Relaxed structures from a DFT study of interstitial Be at the threading mixed (a+c) dislocation in AlN (P63mc)

They can include metastable forms and reference structures, such as a clean host or a free molecule. Learned potentials proposed many of the starting structures, and made any amorphous part.

The defect in the dipole's cell (Al336BeN336, charge +2), relaxed in r2SCAN:
673
Lattice="18.421 -18.8895 1.8583 18.7425 18.8895 -2.6399 0 0 9.9566" pbc="T T T"
N 13.557 11.789 -1.655
N 22.897 11.659 -1.545
Al 27.476 7.253 -1.416
N 16.72 11.736 -1.44
N 19.838 11.697 -1.412
Al 25.933 9.866 -1.275
N 21.567 14.377 -1.269
N 15.337 14.484 -1.272
N 18.486 14.416 -1.214
Al 24.429 7.216 -1.084
Al 13.504 9.925 -1.124
Al 26.061 4.589 -1.048
Al 15.112 7.196 -0.987
Al 22.876 9.876 -1
Al 24.464 12.528 -1.02
N 20.395 17.099 -0.955
Al 18.26 7.209 -0.877
Al 21.365 7.203 -0.91
Al 16.664 9.907 -0.92
Al 19.792 9.892 -0.882
Al 15.162 12.627 -0.874
N 17.31 17.149 -0.923
Al 16.832 4.513 -0.795
Al 19.953 4.518 -0.77
Al 23.028 4.527 -0.846
Al 18.317 12.592 -0.767
Al 21.415 12.57 -0.812
Al 24.83 1.868 -0.683
Al 27.881 2.034 -0.746
Al 34.505 0.984 -0.605
Al 31.439 1.185 -0.597
Al 18.674 1.82 -0.582
Al 21.757 1.824 -0.609
Al 20.092 15.285 -0.554
Al 29.548 -0.472 -0.507
Al 16.992 15.329 -0.548
Al 26.586 -0.757 -0.417
N 31.837 4.641 -0.323
Al 18.92 18.01 -0.245
Al 9.442 0.455 -0.07
Al 33.398 3.683 -0.08
N 7.093 4.415 -0.01
Al 28.605 -3.473 0.117
Al 6.556 0.782 0.06
Al 3.501 0.87 0.074
N 30.408 -4.281 0.162
Al 13.176 -3.681 0.226
N 28.969 4.65 0.328
N 8.833 7.099 0.308
Al 5.429 3.538 0.394
N 10.374 4.272 0.484
N 27.43 7.259 0.461
N 10.403 9.915 0.472
Al 30.372 -6.163 0.616
N 8.719 -4.662 0.627
Al 8.62 3.432 0.606
N 25.893 9.888 0.608
Al 11.765 -6.367 0.699
Al 30.527 3.883 0.748
Al 7.19 6.203 0.705
N 11.964 7.118 0.666
N 7.172 -7.27 0.786
N 26.05 4.562 0.833
N 24.411 7.214 0.802
N 13.528 9.93 0.795
Al 29.006 6.422 0.877
N 15.127 7.19 0.926
N 22.849 9.891 0.892
N 24.411 12.566 0.866
Al 10.254 -9.012 0.968
Al 10.273 -3.864 0.99
N 32.637 -1.611 0.973
N 13.677 4.413 0.969
N 23.037 4.515 1.046
N 18.269 7.206 1.026
N 21.362 7.203 0.985
Al 27.466 9.02 1.032
N 16.669 9.917 0.987
N 19.781 9.903 1.017
N 15.171 12.651 1.035
N 27.944 1.954 1.128
N 16.853 4.495 1.113
N 19.97 4.507 1.13
Al 10.359 6.119 1.05
N 18.295 12.615 1.136
N 21.376 12.598 1.084
Al 8.745 -6.407 1.196
N 5.824 -4.572 1.167
Al 32.25 -3.437 1.153
N 24.855 1.845 1.218
Al 11.933 8.961 1.216
N 29.555 -0.517 1.345
N 34.493 1.027 1.299
N 31.443 1.344 1.278
N 12.501 1.613 1.329
N 15.604 1.764 1.312
N 18.696 1.803 1.32
N 21.781 1.808 1.292
Al 25.975 6.355 1.303
N 20.037 15.322 1.344
Al 27.604 3.746 1.396
Al 13.555 6.254 1.428
Al 24.407 8.991 1.368
Al 13.546 11.731 1.415
N 16.951 15.352 1.352
N 7.795 -1.965 1.498
N 20.503 -0.903 1.521
N 23.564 -0.886 1.5
N 26.56 -0.766 1.453
Al 12.159 3.438 1.544
Al 22.922 6.312 1.543
Al 15.085 9.007 1.483
Al 22.917 11.653 1.545
N 4.729 -1.833 1.612
N 11.317 -1.331 1.628
N 14.348 -0.994 1.629
N 17.429 -0.917 1.561
Al 24.597 3.649 1.639
Al 16.715 6.309 1.606
Al 19.838 6.31 1.638
Al 18.229 9.004 1.597
Al 21.335 8.989 1.559
Al 16.717 11.704 1.633
N 22.316 -14.391 1.716
N 19.194 -14.344 1.733
Al 7.388 -3.745 1.727
N 19.223 -3.614 1.742
N 22.296 -3.613 1.713
N 25.345 -3.564 1.733
Al 34.277 -0.806 1.654
Al 15.318 3.581 1.719
Al 21.54 3.616 1.75
Al 19.843 11.679 1.667
N 18.87 18.05 1.65
Al 31.314 -0.536 1.787
N 9.413 0.488 1.793
Al 18.445 3.613 1.776
N 33.371 3.769 1.791
Al 15.349 14.428 1.75
Al 21.563 14.355 1.814
N 16.125 -14.289 1.886
N 20.921 -11.691 1.871
N 24.071 -11.743 1.931
N 22.539 -9.025 1.928
N 20.926 -6.319 1.865
N 24.05 -6.319 1.903
N 16.165 -3.635 1.854
N 6.561 0.822 1.949
Al 23.354 0.932 1.93
Al 26.441 1.046 1.889
Al 29.592 1.393 1.944
Al 18.487 14.381 1.853
Al 18.848 -17.978 1.968
N 17.819 -11.655 1.966
N 19.419 -8.998 1.95
N 17.834 -6.312 1.95
Al 4.404 -3.641 1.988
N 28.411 -3.417 2.033
Al 28.163 -1.498 2.04
Al 14.125 0.834 2.008
N 3.513 0.898 1.971
Al 17.19 0.898 1.987
Al 20.27 0.91 1.968
N 16.332 -8.987 2.12
N 25.679 -9.046 2.053
N 27.184 -6.32 2.055
N 13.148 -3.759 2.092
Al 33.036 1.989 2.08
Al 17.318 17.117 2.147
Al 20.385 17.073 2.12
Al 20.727 -15.297 2.222
N 14.752 -11.623 2.235
N 14.773 -6.344 2.174
Al 18.999 -1.802 2.199
Al 22.065 -1.795 2.168
Al 25.128 -1.739 2.172
Al 11.173 0.524 2.177
Al 17.656 -15.259 2.304
Al 15.938 -1.825 2.276
Al 9.488 -1.485 2.333
Al 6.35 -1.014 2.283
Al 3.254 -0.922 2.348
N 5.45 3.575 2.301
Al 22.465 -12.622 2.426
N 13.262 -8.976 2.436
Al 17.724 -4.509 2.443
Al 20.779 -4.509 2.365
Al 23.848 -4.496 2.383
Al 26.857 -4.503 2.352
Al 12.897 -1.968 2.389
Al 19.365 -12.583 2.45
Al 20.972 -9.907 2.506
Al 19.392 -7.205 2.514
Al 22.486 -7.219 2.483
N 30.432 -6.187 2.534
N 8.637 3.442 2.498
N 30.405 3.701 2.52
Al 16.308 -12.545 2.636
Al 17.891 -9.884 2.61
Al 24.088 -9.944 2.554
Al 25.609 -7.232 2.594
N 11.713 -6.342 2.577
Al 14.712 -4.552 2.644
N 7.22 6.227 2.614
N 11.719 -11.601 2.653
Al 16.337 -7.206 2.681
Al 8.195 1.597 2.654
Al 5.115 1.745 2.664
Al 2.034 1.802 2.673
Al 27.235 -9.959 2.755
N 10.203 -8.995 2.848
N 10.144 -3.657 2.762
Al 31.961 4.618 2.794
N 28.95 6.379 2.752
Al 14.832 -9.858 2.866
Al 28.771 -7.144 2.881
N 27.42 8.991 2.914
Al 13.283 -12.49 3.02
Al 13.293 -7.207 2.999
N 10.416 6.13 2.973
N 8.688 -6.359 3.074
Al 11.702 -4.551 3.094
N 32.236 -3.486 3.068
Al 7.098 4.375 3.053
N 11.965 8.974 3.132
Al 30.668 -4.461 3.186
N 25.929 6.312 3.189
Al 11.786 -9.849 3.254
N 27.524 3.655 3.263
N 13.581 6.25 3.338
N 24.372 8.969 3.257
N 13.507 11.848 3.321
Al 10.262 -7.242 3.441
N 12.14 3.453 3.436
Al 29.056 4.646 3.416
N 22.887 6.284 3.437
Al 8.801 7.083 3.37
N 15.085 9.035 3.393
N 22.898 11.657 3.433
N 34.246 -0.782 3.542
N 24.547 3.601 3.53
N 16.707 6.306 3.511
N 19.814 6.296 3.538
N 18.22 9.013 3.5
N 21.315 8.983 3.454
Al 10.359 9.903 3.534
N 16.708 11.744 3.541
N 7.285 -3.66 3.592
N 31.33 -0.59 3.642
N 15.298 3.565 3.626
N 21.5 3.583 3.649
Al 10.417 4.295 3.568
Al 27.473 7.255 3.559
N 19.839 11.693 3.566
Al 8.838 -4.621 3.745
N 18.415 3.591 3.679
Al 11.943 7.125 3.726
Al 25.932 9.867 3.702
N 21.578 14.374 3.708
N 15.387 14.505 3.679
N 23.327 0.891 3.835
N 26.428 0.988 3.798
N 29.549 1.248 3.832
N 18.52 14.406 3.756
N 18.852 -17.95 3.867
Al 7.22 -7.251 3.884
N 4.332 -3.595 3.878
N 28.144 -1.543 3.898
N 14.1 0.801 3.903
N 17.159 0.866 3.886
N 20.237 0.877 3.87
Al 26.06 4.583 3.927
Al 24.428 7.214 3.893
Al 13.485 9.949 3.856
Al 28.382 -3.38 3.981
Al 32.678 -1.683 4.042
N 32.998 2.025 3.97
Al 13.652 4.454 4.029
Al 15.107 7.204 3.991
Al 22.875 9.875 3.979
Al 24.464 12.528 3.957
N 20.409 17.097 4.022
N 20.74 -15.271 4.124
N 18.967 -1.835 4.099
N 22.048 -1.827 4.072
N 25.139 -1.782 4.082
N 11.154 0.556 4.051
Al 23.027 4.527 4.134
Al 18.258 7.211 4.101
Al 21.364 7.203 4.069
Al 16.658 9.913 4.059
Al 19.791 9.89 4.097
Al 15.149 12.649 4.1
N 17.344 17.153 4.057
N 17.655 -15.231 4.199
N 15.901 -1.863 4.171
N 9.431 -1.38 4.235
N 6.289 -0.959 4.185
N 3.195 -0.876 4.247
Al 27.927 2.012 4.235
Al 16.83 4.515 4.183
Al 19.952 4.519 4.209
Al 18.32 12.588 4.211
Al 21.417 12.569 4.165
N 19.363 -12.565 4.347
N 22.478 -12.596 4.329
Al 5.842 -4.594 4.265
N 17.688 -4.536 4.336
N 20.764 -4.53 4.266
N 23.871 -4.513 4.294
N 26.942 -4.47 4.291
N 12.879 -2.023 4.268
Al 24.836 1.87 4.309
N 20.969 -9.898 4.406
N 19.37 -7.213 4.41
N 22.484 -7.223 4.386
Al 29.61 -0.621 4.404
Al 34.497 0.973 4.363
Al 31.383 1.19 4.362
Al 12.502 1.678 4.399
Al 15.587 1.794 4.387
Al 18.674 1.821 4.397
Al 21.759 1.825 4.371
Al 17.075 15.333 4.434
Al 20.113 15.284 4.425
N 16.291 -12.521 4.522
N 17.87 -9.878 4.502
N 24.106 -9.928 4.461
N 25.637 -7.212 4.505
N 14.652 -4.588 4.527
N 8.143 1.662 4.545
Al 17.376 -17.04 4.594
N 16.296 -7.218 4.569
Al 7.745 -2.04 4.598
Al 17.414 -0.893 4.64
Al 20.487 -0.885 4.601
Al 23.558 -0.867 4.583
Al 26.61 -0.757 4.57
N 1.983 1.843 4.572
N 5.07 1.792 4.563
N 31.918 4.731 4.648
N 27.266 -9.957 4.671
Al 4.707 -1.865 4.69
Al 11.292 -1.208 4.725
Al 14.336 -0.951 4.706
Al 18.942 18.014 4.735
Al 19.241 -14.373 4.815
Al 22.342 -14.417 4.791
N 14.795 -9.862 4.751
N 28.789 -7.137 4.792
Al 19.213 -3.595 4.824
Al 22.289 -3.594 4.799
Al 25.393 -3.556 4.842
N 13.242 -12.502 4.894
Al 20.94 -11.701 4.95
N 13.236 -7.235 4.883
Al 20.918 -6.306 4.942
N 29.952 -4.219 4.851
Al 16.166 -3.607 4.94
Al 9.443 0.455 4.909
Al 33.415 3.697 4.89
Al 16.207 -14.313 4.982
Al 24.068 -11.752 5.002
Al 19.433 -8.992 5.032
Al 22.533 -9.021 5.004
Al 17.84 -6.296 5.034
Al 24.023 -6.307 4.972
N 11.618 -4.631 4.962
Al 6.556 0.782 5.038
N 7.095 4.417 4.969
Al 17.864 -11.661 5.054
N 11.738 -9.874 5.135
Al 25.662 -9.035 5.123
Al 27.149 -6.223 5.137
Al 3.501 0.87 5.051
Al 16.366 -8.976 5.208
Al 13.176 -3.68 5.204
Al 14.82 -11.624 5.322
N 10.203 -7.275 5.32
Al 14.796 -6.318 5.268
N 28.936 4.715 5.278
N 8.835 7.104 5.288
Al 5.43 3.539 5.372
N 27.416 7.28 5.44
Al 13.309 -8.978 5.53
N 10.375 4.274 5.462
N 10.41 9.923 5.452
Al 30.256 -6.126 5.567
N 8.72 -4.662 5.604
Al 8.621 3.433 5.585
Al 30.547 4.102 5.623
N 11.965 7.122 5.643
N 25.887 9.896 5.587
Al 11.765 -6.366 5.677
Al 7.192 6.207 5.684
Al 11.783 -11.612 5.751
N 7.172 -7.27 5.763
N 26.045 4.567 5.808
N 24.407 7.217 5.78
N 13.525 9.949 5.77
N 24.409 12.569 5.845
Al 10.252 -9.01 5.944
N 13.678 4.415 5.947
Al 28.992 6.468 5.853
N 15.126 7.195 5.903
N 22.847 9.892 5.87
Al 10.274 -3.864 5.967
N 32.74 -1.536 5.959
N 23.045 4.508 6.027
Al 10.361 6.122 6.028
N 18.269 7.207 6.004
N 21.363 7.201 5.964
Al 27.46 9.035 6.012
N 16.668 9.921 5.965
N 19.78 9.904 5.996
N 15.173 12.672 6.006
N 5.829 -4.573 6.144
Be 29.717 -3.119 6.05
N 29.761 -1.421 6.116
N 28.047 1.967 6.131
N 16.854 4.496 6.091
N 19.974 4.505 6.109
N 18.295 12.62 6.113
N 21.375 12.6 6.061
Al 8.744 -6.407 6.174
N 24.909 1.823 6.208
Al 11.939 8.966 6.193
N 34.513 1.038 6.266
N 31.355 1.226 6.273
N 12.502 1.614 6.307
N 15.607 1.764 6.291
N 18.705 1.802 6.299
N 21.802 1.802 6.272
Al 25.97 6.36 6.28
Al 24.405 8.993 6.347
N 20.033 15.322 6.323
N 16.944 15.355 6.33
Al 32.672 -3.267 6.396
Al 27.603 3.767 6.351
Al 13.556 6.255 6.407
Al 13.539 11.765 6.38
N 17.322 -17.003 6.49
N 7.798 -1.965 6.476
N 17.438 -0.917 6.54
N 20.526 -0.905 6.501
N 23.622 -0.897 6.481
N 26.747 -0.847 6.478
Al 12.161 3.439 6.522
Al 22.923 6.309 6.521
Al 15.083 9.013 6.459
Al 21.334 8.988 6.537
Al 22.915 11.655 6.523
N 4.735 -1.833 6.59
N 11.32 -1.33 6.607
N 14.352 -0.994 6.607
Al 34.339 -0.766 6.648
Al 24.609 3.636 6.618
Al 16.715 6.311 6.584
Al 19.838 6.309 6.616
Al 18.229 9.005 6.575
Al 16.715 11.708 6.607
Al 19.842 11.681 6.646
N 18.865 18.051 6.631
N 22.318 -14.389 6.695
N 19.2 -14.344 6.711
Al 7.39 -3.745 6.705
N 19.242 -3.612 6.722
N 22.35 -3.612 6.7
Al 15.32 3.581 6.698
Al 21.546 3.612 6.728
N 20.926 -11.689 6.85
N 20.936 -6.316 6.842
N 16.172 -3.633 6.832
N 25.539 -3.596 6.765
Al 31.26 -0.613 6.768
N 9.415 0.488 6.771
Al 18.449 3.613 6.754
N 33.357 3.732 6.758
Al 15.358 14.411 6.801
Al 18.485 14.382 6.843
Al 21.561 14.355 6.795
Al 18.846 -17.979 6.943
N 16.146 -14.281 6.868
N 24.075 -11.738 6.91
N 17.829 -11.65 6.945
N 19.425 -8.994 6.929
N 22.545 -9.019 6.907
N 17.84 -6.307 6.928
N 24.065 -6.319 6.876
N 6.563 0.822 6.927
N 3.516 0.899 6.95
Al 20.283 0.908 6.946
Al 23.386 0.923 6.908
Al 26.536 1.01 6.855
N 25.692 -9.031 7.032
Al 4.411 -3.641 6.966
Al 14.128 0.834 6.986
Al 17.196 0.898 6.965
Al 33.024 1.94 7.02
N 16.343 -8.976 7.097
N 27.226 -6.27 7.063
N 13.151 -3.757 7.07
Al 22.101 -1.795 7.148
Al 25.209 -1.757 7.144
Al 29.757 1.927 7.07
Al 17.31 17.121 7.137
Al 20.381 17.073 7.102
Al 20.731 -15.297 7.2
N 14.779 -11.592 7.206
N 14.777 -6.34 7.151
Al 19.013 -1.801 7.177
Al 28.281 -1.75 7.244
Al 11.175 0.524 7.155
Al 17.663 -15.261 7.282
Al 20.809 -4.506 7.342
Al 15.944 -1.823 7.253
Al 9.49 -1.486 7.312
Al 6.353 -1.014 7.262
Al 3.262 -0.922 7.327
N 5.451 3.575 7.279
Al 19.37 -12.583 7.429
Al 22.469 -12.619 7.405
N 13.268 -8.968 7.414
Al 17.736 -4.505 7.42
Al 23.941 -4.497 7.353
N 28.874 -3.613 7.352
Al 12.9 -1.967 7.367
N 30.394 3.698 7.378
Al 20.977 -9.904 7.485
Al 24.097 -9.935 7.531
Al 19.399 -7.2 7.492
Al 22.499 -7.211 7.462
N 30.44 -6.125 7.492
N 8.638 3.443 7.476
Al 16.318 -12.538 7.612
N 11.728 -11.585 7.634
Al 17.896 -9.88 7.588
Al 25.636 -7.206 7.559
N 11.714 -6.339 7.555
Al 14.716 -4.549 7.621
Al 27.177 -4.468 7.57
Al 8.197 1.596 7.632
Al 5.117 1.745 7.642
N 7.221 6.228 7.593
Al 27.241 -9.95 7.735
Al 16.343 -7.198 7.659
N 10.144 -3.655 7.739
Al 2.038 1.803 7.651
N 28.958 6.368 7.732
Al 14.844 -9.839 7.845
N 10.202 -8.988 7.825
Al 31.976 4.58 7.777
Al 28.812 -7.132 7.86
N 27.423 8.989 7.894
Al 13.319 -12.429 7.999
Al 13.295 -7.2 7.977
Al 7.099 4.375 8.031
N 10.417 6.128 7.951
N 8.687 -6.355 8.053
Al 11.703 -4.548 8.071
N 32.254 -3.437 8.141
N 11.976 8.962 8.11
Al 11.788 -9.833 8.231
Al 30.498 -4.353 8.236
N 27.533 3.673 8.226
N 25.93 6.315 8.166
N 24.372 8.97 8.235
N 13.584 6.245 8.317
Al 8.804 7.083 8.347
Al 10.262 -7.237 8.419
N 12.14 3.452 8.414
Al 29.067 4.654 8.428
N 22.888 6.284 8.415
N 15.099 9.019 8.369
N 21.316 8.983 8.432
N 34.237 -0.764 8.536
N 24.552 3.601 8.507
Al 10.416 4.293 8.546
N 16.711 6.301 8.489
N 19.816 6.294 8.516
N 18.225 9.009 8.477
Al 10.379 9.897 8.513
N 7.284 -3.659 8.57
N 31.255 -0.58 8.637
N 15.298 3.563 8.604
N 21.502 3.582 8.626
Al 8.839 -4.618 8.724
N 26.428 0.977 8.746
N 18.416 3.589 8.657
Al 11.946 7.118 8.705
N 18.859 -17.948 8.845
N 20.236 0.875 8.846
N 23.324 0.887 8.807
N 29.57 1.361 8.822
Al 7.218 -7.245 8.863
N 4.33 -3.593 8.857
N 14.099 0.8 8.881
N 17.159 0.865 8.864
N 33.014 2.018 8.906
N 22.048 -1.831 9.047
N 25.134 -1.79 9.036
Al 32.65 -1.635 9.042
N 11.154 0.555 9.03
Al 13.653 4.45 9.008
N 20.741 -15.27 9.102
N 15.901 -1.865 9.149
N 18.967 -1.837 9.075
N 28.2 -1.646 9.118
N 17.656 -15.23 9.178
Al 5.84 -4.592 9.244
N 20.768 -4.533 9.24
N 12.878 -2.023 9.246
N 9.431 -1.381 9.214
N 6.288 -0.959 9.164
N 3.192 -0.875 9.226
N 19.361 -12.566 9.325
N 22.478 -12.596 9.307
N 17.688 -4.539 9.314
N 23.891 -4.524 9.251
N 20.968 -9.898 9.384
N 24.107 -9.93 9.438
N 19.371 -7.214 9.388
N 22.489 -7.222 9.366
Al 12.502 1.677 9.378
Al 15.587 1.792 9.365
N 16.282 -12.533 9.5
N 17.867 -9.882 9.481
N 16.294 -7.223 9.549
N 25.643 -7.221 9.47
N 14.652 -4.589 9.505
N 27.072 -4.465 9.49
N 8.143 1.662 9.523
N 1.983 1.843 9.55
N 5.07 1.792 9.541
Al 17.385 -17.034 9.574
Al 7.744 -2.039 9.577
Al 17.413 -0.894 9.617
Al 20.486 -0.887 9.578
Al 23.554 -0.87 9.557
N 27.274 -9.953 9.652
N 14.791 -9.875 9.732
Al 4.705 -1.864 9.669
Al 11.291 -1.209 9.703
Al 14.335 -0.952 9.684
Al 19.24 -14.372 9.794
Al 22.342 -14.417 9.769
N 28.849 -7.135 9.777
Al 19.215 -3.597 9.799
Al 22.296 -3.599 9.764
Al 25.392 -3.552 9.8
N 13.234 -12.534 9.879
Al 20.938 -11.702 9.927
N 13.235 -7.237 9.861
Al 20.919 -6.307 9.92
Al 24.032 -6.309 9.948
N 11.616 -4.632 9.939
Al 16.166 -3.608 9.918
Al 16.195 -14.329 9.955
Al 24.067 -11.754 9.979
Al 17.858 -11.667 10.031
Al 19.431 -8.994 10.01
Al 22.533 -9.022 9.98
Al 17.84 -6.298 10.012
N 11.739 -9.879 10.111
Al 25.661 -9.042 10.098
Al 27.172 -6.298 10.118
Al 16.363 -8.982 10.188
Al 14.796 -6.32 10.247
Al 14.816 -11.639 10.31
N 10.204 -7.276 10.298
Al 13.309 -8.98 10.51
Al 11.785 -11.615 10.734
N 17.327 -17.001 11.471
